We ran HSE06 hybrid DFT on substitutional Mg on the Al site (site 2 of 2) in tetragonal Al6GaBN8 (P-4m2, #115) (1-in-12 replacement) and found that its theoretical maximum bandgap in the neighbourhood of the Fermi energy is 4.279 eV and its theoretical HOMO-LUMO energy gap ΔEHL is 0.000 eV.

We ran DFT (PBEsol) on Cl substituting for Se (site 1 of 8) in Cd7ZnSe8 (Cm) (1 in 16) and found that its theoretical maximum bandgap in the neighbourhood of the Fermi energy is 0.432 eV and its theoretical HOMO-LUMO energy gap ΔEHL is 0.000 eV.

We ran HSE06 hybrid DFT on substitutional P on the Cu site (site 2 of 2) in kesterite-type ZnCu2GeTe4 (doped with 12.5% phosphorus) and found that its theoretical HOMO-LUMO energy gap ΔEHL is 0.000 eV.

When the rhombohedral CoMgO3(0001) surface (R-3, #148) (9.0 Å thick film) is calculated with DFT (PBEsol), the conduction band minimum below the vacuum level is 6.77 eV.

When Nb is calculated with DFT (PBEsol), the electronic DOS in a window of about ±0.4 eV centered on the Fermi energy is 1.406 states/eV per atom.

When tetragonal ordered Ba0.5Sr0.5LaCo2O5 (I4/mmm, #139) is calculated with HSE06 hybrid DFT, the theoretical band gap is 0.00 eV.

When the tetragonal RhV7(100) surface (I4/mmm, #139) (8.4 Å thick film) is calculated with HSE06 hybrid DFT, the theoretical band gap is 0.00 eV.

We ran PBEsol+DMFT on a neutral Se vacancy (site 1 of 2) in MnSe (R-3m) (24-atom cell) (remark: not the ground state) and found that its largest screened d-shell local moment in the paramagnetic phase is 4.207 Bohr magnetons and its max. d-shell μ_inst is 4.274 Bohr magnetons.

When rhombohedral Zr2BiNaO6 (R3, #146) is calculated with DD-PBE0, the theoretical maximum bandgap in the neighbourhood of the Fermi energy is 5.002 eV and the theoretical HOMO-LUMO energy gap ΔEHL is 5.002 eV.

When the tetragonal Ag5Au4(110) surface (I4/mmm, #139) (18.3 Å thick film) is calculated with PET-OMat-S (machine-learned potential), the E_surf is 0.79 J/m2.

When monoclinic Au5Ni (C2/m, #12) is calculated with EAM (force field) (remark: doubtful: it relaxed to a cell whose proportions differ from the given one's by over 8%), the bulk modulus K is 165 GPa.

We ran DFT (PBEsol) on trigonal Sn6CuAu2Ni3 (P-3m1, #164) and found that its electronic DOS in a window of about ±0.4 eV centered on the Fermi energy is 0.430 states/eV per atom.

When In3Al2N2P3 (R3m) is calculated with DFT (PBEsol), the mean atomic volume is 19.1 A^3/atom.

When the tetragonal Ni2PtFe(100) surface (I4/mmm, #139) (7.3 Å thick film) is calculated with HSE06 hybrid DFT, the theoretical band gap is 0.00 eV.

When the rhombohedral Pd3Se2(0001) surface (R32, #155) (13.0 Å thick film) is calculated with DFT (PBEsol), the E_surf is 1.16 J/m2.

When triclinic RbSbS2 (P-1, #2) is calculated with r²SCAN+SOC (remark: doubtful: it includes the strain energy of another functional's geometry), the formation energy per atom is -0.88 eV per atom.

When a neutral Co vacancy (14-fold site) in tetragonal Al2Co3Fe (P4/mmm, #123) (24-atom simulation cell, with respect to the elemental phases) is calculated with r²SCAN+rVV10 (remark: doubtful), the ΔEf is 1.79 eV.

We ran HISS on the trigonal Al6PdLa2(10-10) surface (P-3m1, #164) (5.2 Å thick film) (remark: doubtful: it includes the strain energy of another functional's geometry) and found that its E_surf is 0.99 J/m2.

We ran r2SCAN meta-GGA on the (001) surface of CoCu3Sn6 (P21/c) (13.7 Å film) and found that its electronic DOS in a window of about ±0.2 eV centered on the Fermi energy is 0.428 states/eV per atom.

We ran r2SCAN meta-GGA on a neutral Ti vacancy (15-fold site) in Ti7Al6 (R-3m) (52-atom cell) and found that its electronic DOS in a window of about ±0.4 eV centered on the Fermi energy is 0.788 states/eV per atom.

When substitutional F on the N site (site 2 of 2) in hexagonal Ta5CN4 (P-6m2, #187) (1-in-16 replacement) is calculated with HSE06 hybrid DFT, the electronic DOS in a window of about ±0.4 eV centered on the Fermi energy is 0.165 states/eV per atom.

When the tetragonal RuTi3(110) surface (P4/mmm, #123) (4.3 Å thick film) is calculated with r²SCAN+SOC, the WF is 4.12 eV.

We ran HSE06 hybrid DFT on tetragonal W4V5Nb (P4/mmm, #123) and found that its theoretical band gap is 0.00 eV.

When the (10-10) surface of Pt3Cu2 (P-3m1) (7.0 Å film) is calculated with r2SCAN meta-GGA, the electronic DOS in a window of about ±0.2 eV centered on the Fermi energy is 0.924 states/eV per atom.